{"formula": "In2CS", "sg": "I-42d", "case": "+3% uniaxial strain along [110]", "xc": "PBEsol", "E_onset (α = 10 μm⁻¹) [eV]": 2.200, "589 nm reflectivity [%]": 29.96, "refractive index at a wavelength of 589 nm": 3.362, "589 nm extinction coefficient": 0.419, "refractive index at a wavelength of 193 nm": 1.719, "193 nm extinction coefficient": 1.947}
{"formula": "InGa6P4Sb3", "sg": "Cm", "case": "+0.5% uniaxial strain along [010]", "xc": "r²SCAN", "E_onset (α = 10 μm⁻¹) [eV]": 1.991, "589 nm reflectivity [%]": 38.80, "refractive index at a wavelength of 589 nm": 4.206, "589 nm extinction coefficient": 0.623, "refractive index at a wavelength of 193 nm": 1.113, "193 nm extinction coefficient": 2.606}
{"formula": "Cd3ZnSTe3", "sg": "R3m, rhombohedral", "xc": "r²SCAN", "E_onset (α = 10 μm⁻¹) [eV]": 2.600, "589 nm reflectivity [%]": 24.79, "refractive index at a wavelength of 589 nm": 2.967, "589 nm extinction coefficient": 0.209, "refractive index at a wavelength of 193 nm": 1.864, "193 nm extinction coefficient": 2.069}
{"formula": "CaHfN2", "sg": "I41/amd, tetragonal", "xc": "r²SCAN", "E_onset (α = 10 μm⁻¹) [eV]": 2.173, "589 nm reflectivity [%]": 28.30, "refractive index at a wavelength of 589 nm": 3.222, "589 nm extinction coefficient": 0.386, "refractive index at a wavelength of 193 nm": 2.431, "193 nm extinction coefficient": 1.924}